Calculated properties

At the vdW-DF-cx level, CsHI₂Cl₂ in C2/m shows a volume of 33.5 Å³/atom.

At the r2SCAN meta-GGA level, Mg₃Rh₅B₂ in P4/mbm shows a theoretical band gap of 0.00 eV.

At the r2SCAN meta-GGA level, LiBa₄Nb₃O₁₂ in R3m shows a net moment of 0.00 μB/atom.

According to r²SCAN+rVV10, MnTlAs in P4/nmm has a volume of 23.6 Å³/atom.

According to r2SCAN meta-GGA, PbZnS2 in Pnma has an electronic permittivity of 7.35, a lowest optical vibration at Γ of 29 cm⁻¹ and a highest vibration at Γ, with the longitudinal shift of 345 cm⁻¹.

At the r²SCAN, from the optical spectrum level, TaNbB4 in Pmmm (wavelength: 1550, thickness: 10) shows a plasma energy of the free electrons of 8.64 eV.

At the DFT (PBEsol) level, SrCaHg₆ in P6̄m2 shows a mean linear thermal expansion at 300 K in the full quasi-harmonic approximation by PBEsol of 40.9 10⁻⁶/K, a share of the other modes' expansion at 300 K that stiffening modes cancel, by PBEsol of 0.0 % and an adiabatic warming under pressure at 300 K by PBEsol of 15.8 K/GPa.

At the Boltzmann equation in PET-MAD, on a structure that the potential relaxed and DFT didn't level, AgAlC2O6 in R-3 (temperature: 300) shows a share of the lattice thermal conductivity that is tunnelling between modes at 300 K by the Boltzmann equation in a learned potential of 6 %, a share of the heat-carrying phonons' scattering that is by four-phonon collisions at 300 K by the Boltzmann equation in a learned potential of 11 % and a free path beyond which half of the heat is carried at 300 K by the Boltzmann equation in a learned potential of 8.4 nm.